DFT results

- defect chalcopyrite Al2CdTe4, tellurium self-interstitial: r2SCAN+rVV10 with HSE06 band edges (remark: further charges may be stable) number of unpaired spins in charge state +2 0.00, number of unpaired spins in charge state +1 1, number of unpaired spins in charge state 0 0.00, number of unpaired spins in charge state -2 0.00
- cubic perovskite barium zirconium oxide, vanadium-on-zirconium substitution: r2SCAN with HSE06 band edges number of unpaired spins in charge state +1 0.00, number of unpaired spins in charge state 0 1, number of unpaired spins in charge state -1 2, number of unpaired spins in charge state -2 3
- RbSn2(PO4)3 (R-3), Rb vacancy, site 3a at 0 0 0: r2SCAN with HSE06 band edges (remark: further charges may be stable) number of unpaired spins in charge state 0 1, number of unpaired spins in charge state -1 0.00
- Cu2AlBSe4 (I-4), Eu on Cu's site, site 2c at 0 0.5 0.25: r2SCAN with HSE06 band edges (remark: further charges may be stable) number of unpaired spins in charge state +1 7, number of unpaired spins in charge state 0 8
- CdS2Zn (#115), sulfur antisite on the zinc site: r2SCAN with HSE06 band edges number of unpaired spins in charge state +2 0.00, number of unpaired spins in charge state +1 1, number of unpaired spins in charge state 0 0.00, number of unpaired spins in charge state -1 1, number of unpaired spins in charge state -2 0.00
- orthorhombic AgCl2Cs, fluorine-on-chlorine substitution, site 4c at 0 0.72 0.25: r2SCAN+rVV10 with HSE06 band edges number of unpaired spins in charge state +1 1, number of unpaired spins in charge state 0 0.00, number of unpaired spins in charge state -2 0.00
- YCo3O6 (C2/m), interstitial H: r2SCAN with HSE06 band edges number of unpaired spins in charge state +1 0.00, number of unpaired spins in charge state 0 1, number of unpaired spins in charge state -1 0.00
- chalcopyrite Sb2SiZn, zinc antisite on the silicon site: r2SCAN+rVV10 with HSE06 band edges (remark: further charges may be stable) number of unpaired spins in charge state 0 0.00, number of unpaired spins in charge state -1 1, number of unpaired spins in charge state -2 0.00
- tantalum(V) oxide (#8), chlorine-on-oxygen substitution, site 2a at 0.59 0 0.37: r2SCAN with HSE06 band edges (remark: further charges may be stable) number of unpaired spins in charge state +1 0.00, number of unpaired spins in charge state 0 1
- cesium tetraazidopalladate(II) (#14), phosphorus-on-nitrogen substitution, site 4e at 0.16 0.68 0.63: r2SCAN with HSE06 band edges (remark: further charges may be stable) number of unpaired spins in charge state +1 1, number of unpaired spins in charge state 0 0.00
- HgCd2Se3 (Cc), Se on Cd's site, site 4a at 0.5 0.08 0.5: r2SCAN+rVV10 with HSE06 band edges (remark: further charges may be stable) number of unpaired spins in charge state +2 0.00, number of unpaired spins in charge state +1 1, number of unpaired spins in charge state 0 0.00
- AgInMg2S4 (#121), tin-on-indium substitution: r2SCAN with HSE06 band edges (remark: further charges may be stable) number of unpaired spins in charge state +1 0.00, number of unpaired spins in charge state 0 1
- GaIn3O6 (#206), indium vacancy: r2SCAN with HSE06 band edges number of unpaired spins in charge state -3 0.00
- Ba3Zr2O7 (I4/mmm), Zr vacancy: r2SCAN with HSE06 band edges (remark: further charges may be stable) number of unpaired spins in charge state 0 0.00, number of unpaired spins in charge state -3 1, number of unpaired spins in charge state -4 0.00
- La2YRhO6 (P21/c), Y vacancy: r2SCAN with HSE06 band edges (remark: further charges may be stable) number of unpaired spins in charge state -2 1, number of unpaired spins in charge state -3 0.00
- YAB (yttrium aluminium borate), magnesium-on-aluminum substitution: r2SCAN with HSE06 band edges (remark: further charges may be stable) number of unpaired spins in charge state 0 1, number of unpaired spins in charge state -1 0.00